Computed values

Crystal  Space group  Case  Method  Remark  Highest phonon wavenumber at q = 0 (without LO–TO splitting) [1/cm]
Y$_{4}$Ir$_{7}$Pb$_{6}$  Im$\bar{3}$m  -  GGA-PBEsol  without LO-TO splitting  184
Cr$_{2}$PtB$_{2}$  Immm  -  MACE-MPA-0 (machine-learned potential)  not the ground state; without LO-TO splitting  856
MgCu$_{2}$SiSe$_{4}$  I$\bar{4}$2m  -  r²SCAN  without LO-TO splitting  409
AgSbS$_{16}$F$_{6}$  C2/c  pressurized to 1 GPa  PET-OMAD-S+D3(BJ) (machine-learned potential)  without LO-TO splitting  622
In$_{2}$O (indium suboxide)  -  two-dimensional crystal  r²SCAN  doubtful; without LO-TO splitting  184
K$_{2}$Li$_{2}$MoO$_{4}$  C2/m  -  GGA-PBEsol  without LO-TO splitting  602
RbLiSe  P4/nmm  -  GGA-PBEsol  without LO-TO splitting  358
Hf$_{4}$O$_{5}$  I4/m  -  PET-OMat-S (machine-learned potential)  without LO-TO splitting  479
PbHg$_{4}$S$_{3}$Te$_{2}$  I4/mmm  -  MACE-MPA-0 (machine-learned potential)  without LO-TO splitting  214
LaLuCu$_{2}$O$_{4}$  P$\bar{3}$m1  -  GGA-PBEsol  without LO-TO splitting  721
YZnSb  P63/mmc  -  GGA-PBEsol  without LO-TO splitting  186
CdY  Pm-3m  -  PET-OMat-S (machine-learned potential)  without LO-TO splitting  120